{"formula": "VNbO5", "sg": "P4/nmm", "case": "holes", "xc": "r2SCAN + spin-orbit coupling", "Seebeck coefficient at 600 K (doping 1e+18 per cm³) [μV/K]": 813, "Seebeck coefficient at 600 K (doping 1e+19 per cm³) [μV/K]": 614, "Seebeck coefficient at 600 K (doping 1e+20 per cm³) [μV/K]": 416, "Seebeck coefficient at 600 K (doping 1e+21 per cm³) [μV/K]": 222}
{"formula": "BeGeSb2", "sg": "I-42d", "case": "holes", "xc": "HSE06 + spin-orbit coupling", "Seebeck coefficient at 600 K (doping 1e+18 per cm³) [μV/K]": 287, "Seebeck coefficient at 600 K (doping 1e+19 per cm³) [μV/K]": 286, "Seebeck coefficient at 600 K (doping 1e+20 per cm³) [μV/K]": 126}
{"formula": "NbGaO4", "sg": "C2/m", "case": "holes", "xc": "r2SCAN + spin-orbit coupling", "Seebeck coefficient at 600 K (doping 1e+18 per cm³) [μV/K]": 812, "Seebeck coefficient at 600 K (doping 1e+19 per cm³) [μV/K]": 614, "Seebeck coefficient at 600 K (doping 1e+20 per cm³) [μV/K]": 415, "Seebeck coefficient at 600 K (doping 1e+21 per cm³) [μV/K]": 218}
{"formula": "Ag5PS4Cl2", "sg": "Amm2", "case": "electrons", "xc": "HSE06 + spin-orbit coupling", "Seebeck coefficient at 600 K (doping 1e+18 per cm³) [μV/K]": -414, "Seebeck coefficient at 600 K (doping 1e+19 per cm³) [μV/K]": -223, "Seebeck coefficient at 600 K (doping 1e+20 per cm³) [μV/K]": -76}
{"formula": "VSr2N3", "sg": "C2/c", "case": "electrons", "xc": "r2SCAN + spin-orbit coupling", "Seebeck coefficient at 600 K (doping 1e+18 per cm³) [μV/K]": -620, "Seebeck coefficient at 600 K (doping 1e+19 per cm³) [μV/K]": -422, "Seebeck coefficient at 600 K (doping 1e+20 per cm³) [μV/K]": -232, "Seebeck coefficient at 600 K (doping 1e+21 per cm³) [μV/K]": -80}
{"formula": "Zn3HgSe4", "sg": "Pmn2_1", "case": "electrons", "xc": "r2SCAN + spin-orbit coupling", "Seebeck coefficient at 600 K (doping 1e+18 per cm³) [μV/K]": -298, "Seebeck coefficient at 600 K (doping 1e+19 per cm³) [μV/K]": -128}
{"formula": "ZrBaGe2O7", "sg": "C2", "case": "holes", "xc": "HSE06 + spin-orbit coupling", "Seebeck coefficient at 600 K (doping 1e+18 per cm³) [μV/K]": 771, "Seebeck coefficient at 600 K (doping 1e+19 per cm³) [μV/K]": 573, "Seebeck coefficient at 600 K (doping 1e+20 per cm³) [μV/K]": 376, "Seebeck coefficient at 600 K (doping 1e+21 per cm³) [μV/K]": 189}
{"formula": "VZrO4F", "sg": "C2/m", "case": "holes", "xc": "HSE06 + spin-orbit coupling", "remark": "The holes are so heavy that they may hop rather than move in bands, which the calculation assumes", "Seebeck coefficient at 600 K (doping 1e+18 per cm³) [μV/K]": 801, "Seebeck coefficient at 600 K (doping 1e+19 per cm³) [μV/K]": 603, "Seebeck coefficient at 600 K (doping 1e+20 per cm³) [μV/K]": 404, "Seebeck coefficient at 600 K (doping 1e+21 per cm³) [μV/K]": 201}